formula & symmetry & system & theory & result \\
\hline
CoMoN$_2$ (cobalt molybdenum nitride) & P6$_3$mc & - & DFT-PBEsol & density of states within about 0.2 eV of the Fermi level 0.623 states/eV per atom; spin polarisation near the Fermi level -40.67 %; shear modulus (Hill average) 121.5 GPa; Young's modulus (Hill average) 321.1 GPa; elastic constant C11 489.1 GPa; elastic constant C12 180.3 GPa \\
ScZrV$_2$Bi$_2$ intermetallic & I4mm & - & hybrid DFT (HSE06) & density of states within about 0.2 eV of the Fermi level 0.478 states/eV per atom \\
Cu$_2$SiSe$_3$ & Imm2 & at a pressure of 2 GPa & r²SCAN+D3(BJ)+SOC & density of states within about 0.2 eV of the Fermi level 0.060 states/eV per atom \\
Ti5TaIr2 & P-4m2 & - & LAK & density of states within about 0.2 eV of the Fermi level 1.020 states/eV per atom \\